Sc5Rh4Sn (P4/mmm), neutral Rh-on-Sc antisite (site 3 of 3), 40-atom cell
functional: r2SCAN+rVV10
D(E) averaged from about 0.4 eV below to about 0.4 eV above E_F: 0.424 states/eV per atom

Al₂AuZr (#123), Pt incorporated on the Au sublattice, 1 out of 8
functional: v2-sregTM
D(E) averaged from about 0.4 eV below to about 0.4 eV above E_F: 0.403 states/eV per atom

δ-Al₃Pd₂, Ag incorporated on the Pd sublattice, doped with 8.33% silver
functional: AM05
D(E) averaged from about 0.4 eV below to about 0.4 eV above E_F: 0.234 states/eV per atom

Ca2Al3Si4 (P21), neutral Al vacancy (7-fold site), 36-atom cell
functional: r2SCAN
D(E) averaged from about 0.4 eV below to about 0.4 eV above E_F: 0.316 states/eV per atom

NbSe2 (P63/mmc)
functional: rev-vdW-DF2
D(E) averaged from about 0.4 eV below to about 0.4 eV above E_F: 0.621 states/eV per atom

In₃Au₄Sb (#139), neutral Au-on-Sb antisite defect, 32-atom supercell
functional: PBEsol
remark: doubtful
D(E) averaged from about 0.4 eV below to about 0.4 eV above E_F: 0.376 states/eV per atom

Pt5NiP (P4/mmm), Zn substituting for Ni, 1 in 4
functional: PBEsol
remark: doubtful
D(E) averaged from about 0.4 eV below to about 0.4 eV above E_F: 0.909 states/eV per atom
degree of spin polarisation around E_F: -7.84 %
maximum local spin moment: 0.837 μB

WTaZr₂C₄ (#10), Mo incorporated on the Ta sublattice, 1 out of 4
functional: r2SCAN
D(E) averaged from about 0.4 eV below to about 0.4 eV above E_F: 0.295 states/eV per atom

1T'-TaTe2 (C2/m)
functional: HSE06+D3(BJ)
D(E) averaged from about 0.4 eV below to about 0.4 eV above E_F: 0.270 states/eV per atom

Rh₃IrCa₂ (#166), Mn incorporated on the Ir sublattice, 1 out of 4
functional: r2SCAN
D(E) averaged from about 0.4 eV below to about 0.4 eV above E_F: 0.813 states/eV per atom
degree of spin polarisation around E_F: -4.02 %
M_tot per cell: 5.423 μB
maximum local spin moment: 3.936 μB

Au₃Pd₄Y (#51), Cd incorporated on the Pd sublattice (site 1 of 2), 1 out of 16
functional: optPBE-vdW
D(E) averaged from about 0.4 eV below to about 0.4 eV above E_F: 0.335 states/eV per atom

Ti₄N₂PSb (#187), C incorporated on the P sublattice, 1 out of 4
functional: r2SCAN+rVV10
D(E) averaged from about 0.4 eV below to about 0.4 eV above E_F: 0.555 states/eV per atom

SrPd2GaSi (P4/nmm)
functional: MS0
D(E) averaged from about 0.4 eV below to about 0.4 eV above E_F: 0.527 states/eV per atom

Ru₄Zr₅Sc (#123), Ta incorporated on the Zr sublattice (site 3 of 3), 1 out of 20
functional: r2SCAN
D(E) averaged from about 0.4 eV below to about 0.4 eV above E_F: 0.729 states/eV per atom

Ti₂N (#164), C incorporated on the N sublattice, 1 out of 9
functional: HSE06
D(E) averaged from about 0.4 eV below to about 0.4 eV above E_F: 0.573 states/eV per atom

GaTi₄C₂ (#63), neutral Ga vacancy, 42-atom supercell
functional: r2SCAN+SOC
D(E) averaged from about 0.4 eV below to about 0.4 eV above E_F: 0.549 states/eV per atom

Nb2CN (Cmc21), As substituting for N, 1 in 8
functional: r2SCAN
D(E) averaged from about 0.4 eV below to about 0.4 eV above E_F: 0.519 states/eV per atom

AlTa₄C₃ MAX phase, Cd incorporated on the Al sublattice, doped with 25% cadmium
functional: r2SCAN
D(E) averaged from about 0.4 eV below to about 0.4 eV above E_F: 0.281 states/eV per atom

Ni₁₁HfP (#12)
functional: HSEsol
D(E) averaged from about 0.4 eV below to about 0.4 eV above E_F: 0.681 states/eV per atom

TiV2Si6 (C222), Cr substituting for V, 1 in 8
functional: PBEsol
D(E) averaged from about 0.4 eV below to about 0.4 eV above E_F: 0.397 states/eV per atom

VHf₄C₅ (#139), neutral Hf vacancy (site 2 of 2), 50-atom supercell
functional: HSE06
D(E) averaged from about 0.4 eV below to about 0.4 eV above E_F: 0.219 states/eV per atom

SnInNi₃Se₂ (#166), neutral interstitial Se, 28-atom supercell
functional: HSE06
D(E) averaged from about 0.4 eV below to about 0.4 eV above E_F: 0.287 states/eV per atom

Bi₃Sc₈AsTe₄ (#166), neutral Bi-on-Te antisite defect (site 2 of 2), 32-atom supercell
functional: PBEsol
D(E) averaged from about 0.4 eV below to about 0.4 eV above E_F: 0.489 states/eV per atom

HfMnAs₂ (#164)
functional: LDA
D(E) averaged from about 0.4 eV below to about 0.4 eV above E_F: 0.551 states/eV per atom
degree of spin polarisation around E_F: -12.93 %
maximum local spin moment: 2.950 μB

Ti2Ge (I4/mcm), Al substituting for Ge, 1 in 8
functional: LDA
D(E) averaged from about 0.4 eV below to about 0.4 eV above E_F: 0.794 states/eV per atom

Ta3RuSe8 (Cm)
functional: r2SCAN+rVV10
D(E) averaged from about 0.4 eV below to about 0.4 eV above E_F: 0.426 states/eV per atom

Sn₃Ge₈C₃ (#8), neutral Sn vacancy (site 2 of 3), 42-atom supercell
functional: PBEsol
D(E) averaged from about 0.4 eV below to about 0.4 eV above E_F: 0.183 states/eV per atom

TaZr₂Ge₂ (#127), neutral Ta vacancy, 40-atom supercell
functional: MS0
D(E) averaged from about 0.4 eV below to about 0.4 eV above E_F: 0.507 states/eV per atom

Al₄MoTi (#119), vanadium incorporated on the Mo sublattice, 1 out of 4
functional: HSE06
D(E) averaged from about 0.4 eV below to about 0.4 eV above E_F: 0.371 states/eV per atom

theta-Ga₂Cu
functional: WC
D(E) averaged from about 0.4 eV below to about 0.4 eV above E_F: 0.260 states/eV per atom

Sb₃Se₂ (#12)
functional: r2SCAN
D(E) averaged from about 0.4 eV below to about 0.4 eV above E_F: 0.360 states/eV per atom

Au₄Mg₆Sr (#187), neutral Mg vacancy (12-fold site), 33-atom supercell
functional: r2SCAN
D(E) averaged from about 0.4 eV below to about 0.4 eV above E_F: 0.395 states/eV per atom